Simulation summary

At the PBEsol level, a (100) slab of Fe1 Sc1 Si1 (~10 Å thick, indexed on the ordered crystal's axes, outermost Fe replaced by Co) shows a total magnetic moment per atom of 0.04 μB per atom.
At the PBEsol level, Al2 Ge1 Te1 (space group No. 122) shows a min. optical phonon freq. at Γ (imag. as negative) of 65.92 1/cm.
At the HSE06 level, a (11-20) slab of Mg1 P2 Zn2 (~8 Å thick, indexed on the ordered crystal's axes, outermost Zn replaced by Cd) shows an E_vac − E_VBM of 4.62 eV.
According to HSE06, Pb(Sn) (6-fold site) in Ru1 Sn3 Sr1 (space group No. 107) (substituted fraction x = 1/15) (remark: doubtful: the cells may differ in a second way, such as a distortion that only some of them made, so their differences needn't come from the stated change) has a density of states N(E) averaged over approximately E_F ± 0.4 eV of 0.471 states/eV per atom.
At the HSE03 level, Al7 Co2 Fe2(010) (space group No. 12) (7.4 Å thick film) (remark: doubtful: the k-mesh, or the interpolation on it, may be too coarse) shows a work function of 4.04 eV.
At the PBEsol level, Ga(Zn) in Hf1 In1 Sc1 Zn1 (space group No. 99) (substituted fraction x = 1/8) shows a density of states N(E) averaged over approximately E_F ± 0.4 eV of 0.765 states/eV per atom.
According to r2SCAN, neutral C(i) in Cu1 Ga1 Pd6 (space group No. 123) (32-atom supercell) has a density of states N(E) averaged over approximately E_F ± 0.4 eV of 0.762 states/eV per atom.
According to MS-PBEl, Cl6 Na2 Zr1 (space group No. 148) has a reciprocal of the direction-averaged inverse hole effective mass of 1.330 m₀.
According to PBEsol, Br6 Fr2 Nb1(110) (space group No. 225) (11.4 Å thick film) has a surface energy of 0.10 J m⁻².
At the vdW-DF3-opt1 level, Bi1 Cl1 F2(001) (space group No. 63) (10.8 Å thick film) shows an E_vac − E_VBM of 8.16 eV.
According to PBEsol, Au2 Ir1 Zn5(100) (space group No. 139) (10.0 Å thick film) (remark: doubtful: the cells may differ in a second way, such as a distortion that only some of them made, so their differences needn't come from the stated change) has a surface energy of 1.34 J m⁻².
At the HSEsol level, Li(Mg) in Au4 La1 Mg1 Zn2 (space group No. 166) (substituted fraction x = 1/4) shows a density of states N(E) averaged over approximately E_F ± 0.4 eV of 0.367 states/eV per atom.
According to MACE-MPA-0 (machine-learned potential), BaSrCuAsO (space group Pm) has a V/N of 23.1 Å3/atom.
According to r2SCAN, neutral V(U) in Sn3 U1 (space group No. 123) (32-atom supercell) (remark: doubtful) has a total spin moment m_s of the cell of 2.427 Bohr magnetons.
According to r2SCAN+D3(BJ)+SOC, Nb2 Ta8 Zr1(001) (space group No. 12) (7.1 Å thick film) has a work function of 3.83 eV.
According to optB88-vdW, In(Se) in plumboselite (Pb3SeO5) (substituted fraction x = 1/4) has a total spin moment m_s of the cell of 0.999 Bohr magnetons and a largest on-site spin moment of 0.236 Bohr magnetons.
According to PBEsol, neutral Zn(Nb) in Nb4 Ti4 Zn1 (space group No. 139) (27-atom supercell) has a density of states N(E) averaged over approximately E_F ± 0.4 eV of 1.164 states/eV per atom.
Experimentally, B1 Mn2 (I4/mcm) has a = 5.149, c = 4.209 Å (tetragonal). According to r2SCAN, B1 Mn2 (space group No. 140) has a unit cell dimension a of 5.021 angstrom and a length of lattice vector c of 4.070 angstrom.
According to r2SCAN, neutral V(Al) (site 2 of 4) in Al5 Ga1 N8 Sc2 (space group No. 8) (64-atom supercell) has a total spin moment m_s of the cell of 3 Bohr magnetons and a largest on-site spin moment of 0.622 Bohr magnetons.
According to SG4, an atomically thin sheet of S1 Sb2 Te2 (space group No. 10) (1L) has an electron affinity χ of 4.60 eV.
At the WC level, a neutral Hf vacancy in Hf2Fe3Sn (space group P63/mmc) (36-atom cell) (remark: doubtful) shows a total spin moment m_s of the cell of 25.76 Bohr magnetons.
According to HISS, As substituting for O (site 2 of 3) in Fe3O4 (space group Cmcm) (1 in 24) (remark: doubtful: the cells may differ in a second way, such as a distortion that only some of them made, so their differences needn't come from the stated change) has a total spin moment m_s of the cell of 1 Bohr magnetons.
At the HSE06 level, Al1 As3 In5 N3 (space group No. 157) (remark: doubtful: it includes the strain energy of another functional's geometry) shows a formation enthalpy of 0.01 eV/atom.
According to PBEsol, Al1 In1 N4 Sc2 (space group No. 6) has a CBM effective mass of 0.33 m₀.